1. bixbyite indium sesquioxide [Ia-3], Mo_In–N_O, charge +1, spin 1/2, on the In site with 6 O at a mean 2.19 Å, about C1 symmetry, nucleus: In with 6 O at 2.17 to 2.25 Å, 3.44 Å from the atom with the most spin: r2SCAN on HSE06 geometries (remark: the isotropic part lacks core polarization) ¹¹⁵In isotropic hyperfine constant 56.1 MHz, axial hyperfine parameter b for indium-115 (with A∥ = a + 2b) 0.97 MHz
2. zinc-blende InP [F-43m], O on P's site next to interstitial H, charge +1, spin 1/2, about C3v symmetry, nucleus: In with 1 O at 2.39 Å, 3 P at 2.52 to 2.55 Å and 1 H at 2.70 Å, 2.7 Å from the atom with the most spin, mean of 3 alike: HSE06 hybrid DFT (remark: this charge is never the stable one; the isotropic part lacks core polarization) ¹¹⁵In isotropic hyperfine constant 27.8 MHz, axial hyperfine parameter b for indium-115 (with A∥ = a + 2b) 10.4 MHz
3. wurtzite gallium(III) nitride, In_Ga–V_N, charge 0, spin 1/2, about Cs symmetry, nucleus: In with 3 N at 2.15 to 2.20 Å, part of the defect, 2.86 Å from the atom with the most spin: r2SCAN on HSE06 geometries (remark: the isotropic part lacks core polarization) ¹¹⁵In isotropic hyperfine constant 113 MHz, axial hyperfine parameter b for indium-115 (with A∥ = a + 2b) 39.8 MHz
4. monoclinic gallia, In_Ga–Zn_Ga, charge 0, spin 1/2, on the Ga site with 4 O at a mean 1.84 Å and the Ga site with 6 O at a mean 2.00 Å, about Cs symmetry, nucleus: In with 6 O at 2.07 to 2.20 Å, part of the defect, 3.7 Å from the atom with the most spin: DD-PBE0 on HSE06 geometries (remark: the isotropic part lacks core polarization) ¹¹⁵In isotropic hyperfine constant -5.51 MHz, axial hyperfine parameter b for indium-115 (with A∥ = a + 2b) -0.23 MHz